Calculated properties

HSE06 ΔSCF on r²SCAN+rVV10 geometries predicts that a surface Hf atom (bonded to 6 O, and to O of the adsorbate; 0.8 Å below the adsorbate-free surface's top heavy atom) beside adsorbed atomic O on clean m-HfO2(-111) (areal coverage of 0.76 per square nanometer) (remark: its lab check passed, but had no case like this; less sure for a transition metal in a compound) has a core-level Hf 4f7/2 binding-energy shift (relative to the substrate's own line) of -0.07 eV.